InAgPd2Sc4 [C2/m, #12] was studied in LDA (VWN), where its density of states within about 0.4 eV of the Fermi level equals 0.834 states/eV per atom.